r2SCAN+rVV10 run on orthorhombic CuSiO3 (space group Pmma), chromium on the copper site, 1 out of 6 (remark: not the ground state) finished: net spin magnetic moment per cell = 7 μB, maximum spin magnetic moment on a single atom = 2.503 μB
r2SCAN+rVV10 run on tetragonal MnNiZn6 (space group P4/mmm), cobalt on the nickel site, 1 out of 4 (remark: doubtful) finished: net spin magnetic moment per cell = 14.83 μB
PBEsol run on Li2TlMnBr6 (space group P-1), neutral Br vacancy (site 2 of 3), 30-atom cell finished: net spin magnetic moment per cell = 13 μB, maximum spin magnetic moment on a single atom = 3.988 μB
r2SCAN+rVV10 run on ReI3 (space group P21/m), Mn substituting for Re (7-fold site), 1 in 6 finished: net spin magnetic moment per cell = 0.000 μB, maximum spin magnetic moment on a single atom = 2.920 μB
HLE16 run on orthorhombic PbFe2HfO6 (space group Amm2), hydrogen on the oxygen site (next to 1 Fe and 1 Hf), H doping level: 16.7% (remark: not the ground state) finished: net spin magnetic moment per cell = 8.999 μB, maximum spin magnetic moment on a single atom = 3.897 μB
MGGAC run on rhombohedral Cs3Li3As2 (space group R-3m), neutral vacancy on the lithium sublattice, 32-atom supercell finished: net spin magnetic moment per cell = 1 μB, maximum spin magnetic moment on a single atom = 0.201 μB
MGGAC run on rhombohedral RbK2SbBr6 (space group R3), neutral vacancy on the rubidium sublattice, 40-atom supercell finished: net spin magnetic moment per cell = 1.008 μB, maximum spin magnetic moment on a single atom = 0.057 μB
MS0 run on RbMg4Sb3 (space group R-3m), Bi substituting for Mg (4-fold site), 1 in 16 finished: net spin magnetic moment per cell = 0.998 μB, maximum spin magnetic moment on a single atom = 0.166 μB
mBEEF run on orthorhombic Mn2SnS4 (space group Cmmm), bromine on the sulfur site (5-fold site), 1 out of 16 (remark: doubtful) finished: net spin magnetic moment per cell = 0.000 μB, maximum spin magnetic moment on a single atom = 4.398 μB
HSE06 run on Ti5O9 (space group P-1), Co substituting for Ti (site 5 of 6), 1 in 10 finished: net spin magnetic moment per cell = 5 μB, maximum spin magnetic moment on a single atom = 2.669 μB
r2SCAN run on orthorhombic K2P3 (space group Fmmm), neutral phosphorus interstitial, 30-atom supercell finished: net spin magnetic moment per cell = 1 μB, maximum spin magnetic moment on a single atom = 0.133 μB
PBEsol run on trigonal YSc2Al3N6 (space group P-3m1), neutral vacancy on the scandium sublattice, 48-atom supercell (remark: doubtful: the moment doesn't fit the electron count, so bands are partly filled on this k-mesh) finished: net spin magnetic moment per cell = 1.648 μB, maximum spin magnetic moment on a single atom = 0.233 μB
HSE06 run on tetragonal Tl3CoCl5 (space group I4/mcm), neutral vacancy on the chlorine sublattice (4-fold site), 36-atom supercell finished: net spin magnetic moment per cell = 11 μB
r2SCAN run on rhombohedral VMoF6 (space group R-3), neutral vacancy on the vanadium sublattice, 32-atom supercell finished: net spin magnetic moment per cell = 15 μB, maximum spin magnetic moment on a single atom = 1.898 μB
LDA run on trigonal Cs3Cl2Br (space group P-3m1), selenium on the bromine site, 1 out of 4 finished: net spin magnetic moment per cell = 1 μB, maximum spin magnetic moment on a single atom = 0.485 μB
r2SCAN run on monoclinic Rb4K2Fe2O5 (space group Cm), barium on the potassium site, 1 out of 4 (remark: doubtful: the moment doesn't fit the electron count, so bands are partly filled on this k-mesh) finished: net spin magnetic moment per cell = 0.560 μB, maximum spin magnetic moment on a single atom = 3.416 μB